Simulation summary

pyrochlore Ti$_2$La$_2$O$_7$
functional: Meep, on r²SCAN with the gap of HSE06
zone efficiency of a planar lens at 365 nm: 85.3 %

InAl3N4 (Cm)
functional: Meep, on r²SCAN with the gap of HSE06
zone efficiency of a planar lens at 365 nm: 76.5 %

PaKO$_3$ (Pm$\bar{3}$m)
functional: Meep, on r²SCAN with the gap of HSE06
zone efficiency of a planar lens at 365 nm: 53.3 %

YPb$_2$SbO$_6$ (C2/c), gap: HSE06, wavelength: 365, pitch: 164, height: 252
functional: Meep, on r²SCAN+rVV10 with the gap of HSE06
zone efficiency of a planar lens at 365 nm: 77.6 %

Sc2Ti2O7 (C2/m)
functional: Meep, on r²SCAN with the gap of HSE06
zone efficiency of a planar lens at 365 nm: 64.5 %

CsSbO3 (R-3)
functional: Meep, on r²SCAN with the gap of HSE06
zone efficiency of a planar lens at 365 nm: 39 %

wurtzite GaP, gap: HSE06, wavelength: 365, pitch: 164, height: 292
functional: an index that was given by hand
remark: with an index that was given by hand
zone efficiency of a planar lens at 365 nm: 18 %
film extinction coefficient at 365 nm: 0.40

Mo$_4$Lu$_2$O$_{15}$ (P2$_1$/c)
functional: Meep, on r²SCAN with the gap of HSE06
zone efficiency of a planar lens at 365 nm: 67.9 %

BiScO3 (C2/c)
functional: Meep, on r²SCAN with the gap of HSE06
zone efficiency of a planar lens at 365 nm: 86 %

rhombohedral SbSiTe3 (R-3, #148)
functional: Meep, on r²SCAN with the gap of HSE06
zone efficiency of a planar lens at 365 nm: 16.3 %

PbZrO4 (I41/a)
functional: Meep, on r²SCAN+rVV10 with the gap of HSE06
zone efficiency of a planar lens at 365 nm: 43.8 %